{"formula": "tetragonal C28H32ClCuN8S4", "sg": "I-4", "xc": "r2SCAN+rVV10", "energy above hull (E_hull) [meV per atom]": 162, "atomization energy per atom [eV/atom]": 4.78, "density ρ [g/cc]": 1.47}
{"formula": "Mg2ZrRh4Sn", "sg": "P4/mmm", "xc": "r2SCAN", "density of states at the Fermi level with spin-orbit coupling [per eV per atom]": 0.26}
{"formula": "Sr2Pt6SiSb", "sg": "C2/m", "xc": "r2SCAN", "C11 [GPa]": 148, "C12 [GPa]": 85.2, "C13 [GPa]": 88.9, "C22 [GPa]": 173, "C23 [GPa]": 72.6, "C33 [GPa]": 155}
{"formula": "Nb3Si(PO4)6", "sg": "R3", "xc": "r2SCAN", "slope of Eg versus pressure [meV/GPa]": 31.3, "calculated hydrostatic deformation potential of the gap (dE_g/dlnV) [eV]": -2.19, "calculated V(∂Eg^dir/∂V) [eV]": -2.07, "bulk modulus B [GPa]": 69.8}
{"formula": "orthorhombic K2RhBr5", "sg": "Cmcm", "xc": "r2SCAN+rVV10", "energy above hull (E_hull) [meV per atom]": 37, "atomization energy per atom [eV/atom]": 3.12, "density ρ [g/cc]": 3.83}
{"formula": "cubic Cs2ZnOs(CN)6", "sg": "Fm-3m", "xc": "r2SCAN", "C11 [GPa]": 104, "C12 [GPa]": 44.1, "C44 [GPa]": 3.8}
{"formula": "MnFe6Ge6", "sg": "P6/mmm", "xc": "r2SCAN + SOC", "MAE density [MJ/m³]": 0.68, "E_MAE [meV per magnetic atom]": 0.11, "magnetocrystalline anisotropy field μ₀H_A [T]": 1.5, "magnetic hardness parameter": 0.82, "theoretical (BH)_max [kJ/m³]": 254, "spin-only magnetisation [T]": 1.13}
{"formula": "tetragonal Ca2Pd5InAl2", "sg": "P4/mbm", "xc": "r2SCAN", "unscreened free-carrier plasma energy ħω_p [eV]": 4.15, "minimum Drude plasma frequency over polarization directions [eV]": 3.88, "lowest plasmon excitation energy [eV]": 10.51, "negative of the ratio of the real to the imaginary part of the permittivity at 633 nm": 0.87, "fraction of incident sunlight absorbed by an opaque specimen [%]": 32, "luminous transmittance of a 10 nm thick film [%]": 38}